porous OSG (SiCOH) with CH3/Si = 2/3 (Si27C18O45H54 cell), one HCl molecule, at the bottleneck of one simulation cell, centered 3.18 Å from the nearest atom of the unperturbed glass, shortest guest–host contact H···H 2.12 Å by r2SCAN+rVV10 (remark: not checked against measurements; the glass is a bond-switching model; the top is approximate, as no saddle converged) → bottleneck energy of the easiest permeation path through the glass, relative to the permeant in vacuum -0.20 eV, diffusion barrier (highest point on the lowest-barrier path through the glass, relative to the lowest-energy site) 0.24 eV, zero-point energy (ZPE) correction to the energy barrier for permeation 0.03 eV
amorphous SiOCN with 11% H (modelled as Si40O40N18C10H14), one HF molecule by r2SCAN on r2SCAN+rVV10 geometries (remark: not checked against measurements; the glass is a bond-switching model; for the intact gas, which may also react with the glass; in some cells one of the path's saddles is unconfirmed, so the barrier may be too low, or the gas only turns or shifts at the saddle) → 5-cell median of the bottleneck energy on the easiest permeation path through the glass, relative to the permeant in vacuum -0.07 eV, energy barrier for diffusion along the easiest path through the glass (highest point minus lowest-energy site, median of 5 supercells) 0.63 eV
densified amorphous SiO2 network, one NH3 molecule, diffusion bottleneck of a single cell, in an Si10O10 ring, centered 1.52 Å from the closest atom of the guest-free glass, closest contact d(H–O) = 1.79 Å by rev-vdW-DF2 on r2SCAN+rVV10 geometries (remark: not checked against measurements; the glass is a bond-switching model; one of the path's saddles is unconfirmed, so the barrier may be too low; a lower path may be missing) → bottleneck energy of the easiest permeation path through the glass, relative to the permeant in vacuum 1.04 eV, diffusion barrier (highest point on the lowest-barrier path through the glass, relative to the lowest-energy site) 1.71 eV
hydrogenated amorphous silicon carbide (SiC:H) with 42% H (modelled as Si40C44H60), one Ne atom by r2SCAN on r2SCAN+rVV10 geometries (remark: not checked against measurements; the glass is a bond-switching model) → 5-cell median of the bottleneck energy on the easiest permeation path through the glass, relative to the permeant in vacuum 0.96 eV, energy barrier for diffusion along the easiest path through the glass (highest point minus lowest-energy site, median of 5 supercells) 0.97 eV